DFT results

r2SCAN run on MgB7 (Imma), Ga substituting for B (site 5 of 5), 1 in 56 finished: a = 6.019 Å, lattice parameter b = 10.53 Å, unit-cell parameter c = 8.138 Å, mean dopant-site bond length (CN = 6) = 2.048 Å, per-atom volume change ΔV/V0 = 2.423 %
BLYP run on NaAg3S2 (Fd-3m, No. 227), Cu_Ag, 1 in 12 (remark: doubtful: it includes the strain energy of another functional's geometry) finished: substitution energy E_sub = -0.19 eV
r2SCAN run on ordered Ga0.75Al0.25P0.25As0.75 (Pmm2, No. 25), Zn_Al, 1 in 4 (remark: doubtful) finished: substitution energy E_sub = 1.16 eV
PET-MAD-S 1.6 (machine-learned potential) run on Ti8Al7Ge (Fmmm, No. 69), middle pair finished: E_int of the pair (< 0 for attraction) = 0.055 eV
PBEsol+DMFT run on Mn4AlC2As (P-6m2, No. 187), Zn_As, 1 in 4 finished: maximum dynamically screened moment of a d shell in the paramagnetic state = 1.673 Bohr magnetons, largest instantaneous d-electron local moment = 2.472 Bohr magnetons
MACE-MPA-0 (machine-learned potential) run on SrAuAs (P-6m2, No. 187), As_Au⁰, 24-atom cell, from the pure elements finished: defect formation energy = 0.92 eV
PBEsol run on ordered In0.5Al0.5Se (R3m, No. 160), Se_Al⁰, 28-atom cell finished: mean outward relaxation of the nearest neighbours around the defect = 0.098 Å, greatest distance moved by any host atom = 0.168 Å
WC run on ordered Cu2Zn0.5Hg0.5SnSe3Te (Cm, No. 8) (remark: doubtful: it includes the strain energy of another functional's geometry) finished: E_f = -0.19 eV atom⁻¹
mTASK run on chalcopyrite MgGeP2 finished: theoretical maximum gap around the Fermi energy = 2.506 eV, theoretical energy separation between the highest filled and lowest empty states = 2.506 eV [expt.: MgGeP2 (sphalerite, F-43m): band gap = 2.0 eV]
rVV10 run on Hf2VTe6 (C2/m, No. 12), 2D sheet, 1 layer finished: E_f = -0.45 eV atom⁻¹
r2SCAN run on RhCu8 (I4/mmm, No. 139) finished: E_f = 0.01 eV atom⁻¹
r2SCAN+rVV10 run on ordered CaSn0.5Ge0.5Te2 (P2/m, No. 10), Ga_Sn, 1 in 4 (remark: doubtful: a missing or small moment may come from starting with too little spin, or none) finished: theoretical maximum gap around the Fermi energy = 1.182 eV, theoretical energy separation between the highest filled and lowest empty states = 0.000 eV
r2SCAN run on Pd7WAl16 (Fmmm, No. 69), close pair (remark: doubtful) finished: E_int of the pair (< 0 for attraction) = -0.620 eV
GAM run on Mg4Pd3Au (R-3m), (11-20) surface, 11.2 Å film finished: density of states within about 0.2 eV of the Fermi energy = 0.384 states/eV per atom
optB88-vdW run on Ca2IrPd3Ga4 (P-4m2, No. 115), Ir_i⁰, 30-atom cell finished: density of states within about 0.4 eV of the Fermi energy = 0.407 states/eV per atom
vdW-DF3-opt1 run on Ba2MgS2I2 (100) (I4/mmm, No. 139), 12.4 Å film finished: theoretical E_gap = 2.00 eV
WC run on CrMnAl2, (110) film, about 10 Å thick finished: vacuum work function = 4.42 eV
r2SCAN run on Mg4Ag2InGaS8 (Amm2) finished: E_f = -1.13 eV atom⁻¹
HSE06 run on La2CoNiO6 (R-3), (11-20) surface, 10.9 Å film (remark: doubtful: it includes the strain energy of another functional's geometry) finished: E_surf = 1.16 J m-2
r2SCAN run on V5S8 (C2/m) finished: a = 11.36 Å, unit-cell parameter c = 8.007 Å, lattice parameter β (conventional cell) = 133.7 degrees
HSEsol run on ordered In0.8Ga0.2As (100) (I-4, No. 82), 14.2 Å film finished: E_vac − E_VBM = 5.01 eV
AM05 run on Ti2Ni (Fd-3m, No. 227), Pd_Ni, 1 in 8 finished: density of states within about 0.4 eV of the Fermi energy = 1.444 states/eV per atom
r2SCAN run on ordered Hf1.5Ti2.5CN2 (P1, No. 1) finished: ρ_calc = 8.419 g/cm^3, average nearest-neighbor distance ⟨dNN⟩ = 2.115 Å, a = 5.954 Å, lattice parameter b = 5.988 Å, unit-cell parameter c = 6.148 Å, average nearest-neighbor distance around Hf (CN = 4) = 2.200 Å
PET-OMat-S (machine-learned potential) run on Hf3Ta4C7 (C2/m), neutral Ta-on-Hf antisite (site 2 of 2), 42-atom cell, from the pure elements finished: defect formation energy = 0.41 eV